Calculated properties

1. C15b YbCu4In, neutral In on the Yb site, 24-atom simulation cell, with respect to the elemental phases: r2SCAN-L (remark: doubtful: it includes the strain energy of another functional's geometry) formation energy 1.73 eV
2. NbMoPt14 (P4/mmm), neutral Pt vacancy (site 1 of 5), 32-atom simulation cell, with respect to the elemental phases: PET-MAD-S 1.6 (machine-learned potential) formation energy 1.05 eV
3. Ba2LuInSe5 (P21), neutral Lu on the Ba site (site 2 of 2), 36-atom simulation cell, with respect to the elemental phases: HSE06 formation energy 2.07 eV
4. NaInGe2O6 (C2/c), neutral O vacancy (3-fold site), 40-atom cell, from the pure elements: LDA (remark: doubtful: it includes the strain energy of another functional's geometry) formation energy 3.77 eV
5. ZrPtGa (P63/mmc), neutral Zr on the Pt site, 36-atom simulation cell, with respect to the elemental phases: r2SCAN+SOC (remark: doubtful) formation energy 2.33 eV
6. TiVO4 (Pmc21), neutral Ti vacancy, 24-atom cell, from the pure elements: r²SCAN formation energy 9.92 eV
7. AlB2PAs2 (Imm2), neutral B on the As site, 30-atom simulation cell, with respect to the elemental phases: PBEsol formation energy 2.49 eV
8. Ba2VN3 (Cmcm), neutral vanadium vacancy, 36-atom simulation cell, with respect to the elemental phases: PET-OMat-S (machine-learned potential) formation energy 11.21 eV
9. Sc4NiCu2Ga (R-3m), neutral Ni-on-Ga antisite, 32-atom cell, from the pure elements: BEEF-vdW (remark: doubtful: it includes the strain energy of another functional's geometry) formation energy 0.12 eV
10. WMo3S2Te6 (Cm), neutral Te vacancy (site 5 of 6), 24-atom simulation cell, with respect to the elemental phases: LDA (remark: doubtful: it includes the strain energy of another functional's geometry) formation energy 3.16 eV
11. HfGeO4 (P4/nbm), neutral Ge vacancy, 48-atom simulation cell, with respect to the elemental phases: r²SCAN formation energy 11.89 eV
12. AgGaAl5 (P4/mmm), neutral interstitial Al, 28-atom simulation cell, with respect to the elemental phases: SevenNet-l3i5 (machine-learned potential) formation energy 0.40 eV
13. Sc4PdGa3 (Pmm2), neutral Ga vacancy (site 3 of 3), 32-atom simulation cell, with respect to the elemental phases: r²SCAN formation energy 2.14 eV
14. Ge2SbSe3 (P-1), neutral Se vacancy (next to 3 Ge), 36-atom cell, from the pure elements: rVV10 formation energy 1.43 eV
15. MgCd3SeTe3 (P3m1), neutral F in an interstitial position, 32-atom simulation cell, with respect to the elemental phases: PBEsol formation energy -2.76 eV
16. Zr5P2Se4 (C2/m), neutral Zr vacancy (site 2 of 3), 33-atom cell, from the pure elements: PET-OMat-S (machine-learned potential) (remark: doubtful: it includes the strain energy of another functional's geometry) formation energy 1.95 eV
17. Sr2CaAg2Al7 (C2/m), neutral interstitial Sr, 36-atom simulation cell, with respect to the elemental phases: r²SCAN formation energy 2.87 eV
18. Pd12Ag3Ge (P4/mmm), neutral Ge on the Pd site (site 1 of 5), 32-atom simulation cell, with respect to the elemental phases: rev-vdW-DF2 (remark: doubtful: it includes the strain energy of another functional's geometry) formation energy -1.09 eV
19. Ba3Sc2Bi4 (C2/m), neutral Ba vacancy (3-fold site), 27-atom simulation cell, with respect to the elemental phases: N12 (remark: doubtful: it includes the strain energy of another functional's geometry) formation energy 3.10 eV
20. Sr2HgPBi (P21/m), neutral P on the Hg site, 30-atom simulation cell, with respect to the elemental phases: AM05 (remark: doubtful: it includes the strain energy of another functional's geometry) formation energy 0.82 eV
21. TaNb7 (I4/mmm), neutral Nb vacancy (site 3 of 3), supercell of 32 atoms, under tantalum-rich conditions: r²SCAN formation energy 3.03 eV
22. Sc3Pd2NiSn3 (P-62m), neutral Sc vacancy, 27-atom simulation cell, with respect to the elemental phases: HSE06 (remark: doubtful: it includes the strain energy of another functional's geometry) formation energy 2.92 eV
23. TaVRh6 (P4/mmm), neutral V vacancy, 32-atom cell, from the pure elements: r2SCAN+SOC (remark: doubtful: it includes the strain energy of another functional's geometry) formation energy 3.36 eV
24. Ti2RuPt5 (Pbam), neutral Ti vacancy, 32-atom simulation cell, with respect to the elemental phases: OFR2 (remark: doubtful: it includes the strain energy of another functional's geometry) formation energy 4.09 eV